[GGA-PBEsol] magnesium-doped ZrO₂ in the polar Pca2_1 phase, Mg on 3.12% of cation sites with compensating V_O on 1.56% of O sites, (111)-oriented film at -2% biaxial strain, single Zr₃₁MgO₆₃ special quasirandom structure (remark: not checked against measurements): one third of the trace of the static dielectric tensor at fixed strain = 25.3, out-of-plane static relative permittivity of the film, strain-clamped = 26.9, mean optical dielectric constant = 5.43, static dielectric tensor component ε11 at fixed strain, with 1 along the long axis a = 21.3, clamped static relative permittivity along b = 26.3, static relative permittivity εr along the polar c-axis at constant strain = 28.2
[r2SCAN+rVV10] CuCl₂(001) surface, reaction Cu(TMEDA)* + 2 Cl* → Cu vacancy + CuCl2(TMEDA)(g) (TMEDA = tetramethylethylenediamine) at a top Cu atom (originally bonded to 4 Cl), cell area 1.67 nm² (remark: not checked against measurements; a lower magnetic state may exist; a state may be metastable): energy cost of releasing the etch product from the surface into the gas phase = 2.34 eV
[HSE06 ΔSCF on r2SCAN geometries] InGaZnO₄ in a low-density amorphous state at 5.53 g/cm³, metal atom (of those within 4 Å) whose 1s level changes most at an O vacancy (charge +2) (remark: not checked against measurements; a learned potential made the glass; without the cell's charged background, about 0.2 eV higher per unit of positive charge; some sites include a lasting rearrangement of the glass): Ga 2p binding energy minus its mean value in the defect-free film (averaged over 10 Ga sites) = 0.57 eV, minimum Ga 2p core-level shift (CLS) across 10 Ga sites, referenced to the mean Ga binding energy in the defect-free film = 0.09 eV, Ga 2p binding energy minus its mean over Ga atoms in the defect-free film, highest of 10 sites where the atom in question is Ga = 1.08 eV, In 3d binding energy minus its mean value in the defect-free film (averaged over 14 In sites) = 0.55 eV, minimum In 3d core-level shift (CLS) across 14 In sites, referenced to the mean In binding energy in the defect-free film = 0.14 eV, In 3d binding energy minus its mean over In atoms in the defect-free film, highest of 14 sites where the atom in question is In = 0.96 eV
[RPBE] C interstitial at the Σ5 (310)[001] symmetric tilt GB of CsCl-structured NiAl, segregant areal density 1.29 nm^-2 (remark: not checked against measurements): ΔE_seg, most stable site, referenced to the like site in bulk NiAl (negative for binding) = -1.57 eV